{"compound": "gas-phase reaction BiH2(NEtMe) → BiH + HNEtMe", "method": "transition-state theory on ωB97M-V//PBE0-D3(BJ)", "remark": "not checked against measurements; the products need a change of spin", "log10 of the high-pressure rate constant in s⁻¹ (200 °C)": -2.4, "log10 of the high-pressure rate constant in s⁻¹ (300 °C)": 0.3, "log10 of the high-pressure rate constant in s⁻¹ (400 °C)": 2.3}
{"compound": "gas-phase reaction AlH2(NiPr2) → AlH + HNiPr2", "method": "transition-state theory on r²SCAN-D4//PBE0-D3(BJ)", "remark": "not checked against measurements; the program warned about an electronic state", "log10 of the high-pressure rate constant in s⁻¹ (200 °C)": -14.8, "log10 of the high-pressure rate constant in s⁻¹ (300 °C)": -9.8, "log10 of the high-pressure rate constant in s⁻¹ (400 °C)": -6.4}
{"compound": "gas-phase reaction Ge(OEt)2 → Ge(OH)(OEt) + C2H4", "method": "transition-state theory on PBE0-D3(BJ)", "remark": "not checked against measurements", "log10 of the high-pressure rate constant in s⁻¹ (200 °C)": -15.5, "log10 of the high-pressure rate constant in s⁻¹ (300 °C)": -10.4, "log10 of the high-pressure rate constant in s⁻¹ (400 °C)": -6.8}
{"compound": "the gas-phase reaction InH2Br → InH + HBr", "method": "transition-state theory on CCSD(T)//PBE0-D3(BJ)", "remark": "not checked against measurements", "log10 of the high-pressure rate constant in s⁻¹ (200 °C)": -5.9, "log10 of the high-pressure rate constant in s⁻¹ (300 °C)": -2.5, "log10 of the high-pressure rate constant in s⁻¹ (400 °C)": -0.1}
{"compound": "gas-phase reaction SiMe3(OEt) → SiMe3(OH) + C2H4", "method": "transition-state theory on CCSD(T)//PBE0-D3(BJ)", "remark": "not checked against measurements", "log10 of the high-pressure rate constant in s⁻¹ (200 °C)": -16.6, "log10 of the high-pressure rate constant in s⁻¹ (300 °C)": -11.2, "log10 of the high-pressure rate constant in s⁻¹ (400 °C)": -7.5}
{"compound": "the gas-phase reaction Sn(OMe)2 → SnH(OMe) + HCHO", "method": "transition-state theory on PBE0-D3(BJ)", "remark": "not checked against measurements; the saddle lies below the separated products", "log10 of the high-pressure rate constant in s⁻¹ (200 °C)": -3.3, "log10 of the high-pressure rate constant in s⁻¹ (300 °C)": -0.3, "log10 of the high-pressure rate constant in s⁻¹ (400 °C)": 1.8}
{"compound": "gas-phase reaction BiH3 → BiH + H2", "method": "transition-state theory on r²SCAN-D4//PBE0-D3(BJ)", "remark": "not checked against measurements; the products need a change of spin", "log10 of the high-pressure rate constant in s⁻¹ (200 °C)": 1.9, "log10 of the high-pressure rate constant in s⁻¹ (300 °C)": 4.0, "log10 of the high-pressure rate constant in s⁻¹ (400 °C)": 5.4}
{"compound": "gas-phase reaction SiF3(NMe2) → SiHF3 + MeN=CH2", "method": "transition-state theory on CCSD(T)//PBE0-D3(BJ)", "remark": "not checked against measurements", "log10 of the high-pressure rate constant in s⁻¹ (200 °C)": -24.1, "log10 of the high-pressure rate constant in s⁻¹ (300 °C)": -17.5, "log10 of the high-pressure rate constant in s⁻¹ (400 °C)": -13.0}
{"compound": "gas-phase reaction GaCl2(NEt2) → GaHCl2 + EtN=CHMe", "method": "transition-state theory on ωB97M-V//PBE0-D3(BJ)", "remark": "not checked against measurements", "log10 of the high-pressure rate constant in s⁻¹ (200 °C)": -4.9, "log10 of the high-pressure rate constant in s⁻¹ (300 °C)": -1.7, "log10 of the high-pressure rate constant in s⁻¹ (400 °C)": 0.5}
{"compound": "gas-phase reaction GeH3Et → GeH2 + C2H6", "method": "transition-state theory on CCSD(T)//PBE0-D3(BJ)", "remark": "not checked against measurements", "log10 of the high-pressure rate constant in s⁻¹ (200 °C)": -12.9, "log10 of the high-pressure rate constant in s⁻¹ (300 °C)": -8.2, "log10 of the high-pressure rate constant in s⁻¹ (400 °C)": -5.0}
{"compound": "the gas-phase reaction Ga(OiPr) → Ga(OH) + propene", "method": "transition-state theory on ωB97M-V//PBE0-D3(BJ)", "remark": "not checked against measurements", "log10 of the high-pressure rate constant in s⁻¹ (200 °C)": -15.6, "log10 of the high-pressure rate constant in s⁻¹ (300 °C)": -10.4, "log10 of the high-pressure rate constant in s⁻¹ (400 °C)": -6.8}
{"compound": "gas-phase reaction Ta(NtBu)H(NEt2)2 → Ta(NtBu)(NEt2) + HNEt2", "method": "transition-state theory on CCSD(T)//PBE0-D3(BJ)", "remark": "not checked against measurements; the saddle lies below the separated products", "log10 of the high-pressure rate constant in s⁻¹ (200 °C)": -15.2, "log10 of the high-pressure rate constant in s⁻¹ (300 °C)": -9.1, "log10 of the high-pressure rate constant in s⁻¹ (400 °C)": -5.2}